DFT results

PbCuTe2O7 (Pbcm); r²SCAN; electron density of states mass 2.1 m_e; effective density of conduction states at 300 K 7.9e+19 per cm³; distance to the next conduction band of its spin 0.00 eV; hole mass 4.4 m_e; hole density of states mass 7.0 m_e; effective density of valence states at 300 K 4.6e+20 per cm³
strontium thiocyanate (C2/c, monoclinic); r²SCAN; electron density of states mass 5.8 m_e; effective density of conduction states at 300 K 3.5e+20 per cm³; distance to the next conduction band 0.00 eV; hole mass 2.1 m_e; hole density of states mass 4.8 m_e; effective density of valence states at 300 K 2.6e+20 per cm³